Computed values

- dissociation of adsorbed SiHCl3 into adsorbed SiCl3 and H on Rh(100): RPBE//rev-vdW-DF2 (remark: it probably has a faster way to split; the saddle is mainly another motion than the bond's breaking; the reactant is unbound in this method, so this means little; the top lies below the separated reactants or products) barrier height from the adsorbed reactant to the transition state -0.20 eV
- reaction Ta(NH2)Cp(CO)3* → TaCp(CO)3* + NH2* on N-terminated ε-TaN(10-11): rev-vdW-DF2 (remark: this method missed its lab check) barrier height from the adsorbed reactant to the transition state 0.00 eV
- loss of one H atom from adsorbed Ir(CH2CHCH2)3 to the Ir(111) surface, leaving Ir(CH2CHCH2)2(CH2CCH2)* and H*, at an oxygen precoverage of 5.0 atoms per nm², 1.61 nm² surface supercell: RPBE//rev-vdW-DF2 (remark: the reactant is unbound in this method, so this means little) barrier height from the adsorbed reactant to the transition state 0.50 eV
- the reaction H2O* → OH* + H* on Ru(10-15) precovered with 0.6 cymene per nm², 1.69 nm² cell, cymene: p-cymene: r²SCAN+rVV10//rev-vdW-DF2 (remark: the same calculation in rev-vdW-DF2 missed its lab check on clean surfaces' barriers; the search may have missed a lower arrangement of the layer) barrier height from the adsorbed reactant to the transition state 0.71 eV, reverse activation energy relative to the separately adsorbed products 1.71 eV